First-principles data

* α-quartz SiO<sub>2</sub> in No. 154, C<sub>O</sub>, charge -1, spin 1/2, about C1 symmetry, nucleus: O with 2 Si at 1.59 to 1.64 Å, 2.81 Å from the atom with the most spin: HSE net p spin on the atom (in its PAW sphere) 0.004 electrons